First-principles data

Crystal & Space group & System & Functional & Remark & Formation energy [eV/atom] \\
\hline
IrAsTe & Pca21 & - & PET-MAD-S 1.6 (machine-learned potential) & - & -0.5 \\
Y$_{3}$TaO$_{7}$ & Cmcm & - & hybrid DFT (HSE06) & doubtful: it includes the strain energy of another functional's geometry & -3.6 \\
MnGa2Al6 & P-62m & - & MACE-MPA-0 (machine-learned potential) & - & -0.1 \\
C$_{24}$H$_{20}$ClNO$_{2}$Se$_{2}$ & P-1 & - & rev-vdW-DF2 & doubtful: it includes the strain energy of another functional's geometry & 0.0 \\
K$_{3}$Na$_{2}$AuO$_{2}$Te & P-4m2 & - & SevenNet-0 (machine-learned potential) & - & -1.1 \\
barium iron niobate & P4/mmm & input geometry with Cm symmetry & DFT (r2SCAN) & - & -2.9 \\
Ta$_{4}$TiC$_{5}$ & R-3m & - & DFT (r2SCAN) & - & -0.8 \\
C10H5ClSe3 & P-1 & - & r2SCAN+D3(BJ) & - & 0.1 \\